DFT results

| crystal | symmetry | system | theory | theoretical largest spacing between adjacent energy levels near the Fermi level [eV] | theoretical gap between the highest occupied and lowest unoccupied levels [eV] |
|---|---|---|---|---|---|
| HgCdTe2 | P3121 | - | PBEsol | 0.731 | 0.731 |
| Zn3STe2 | P63mc | Se substituting for S, 1 in 8 | r²SCAN | 0.863 | 0.863 |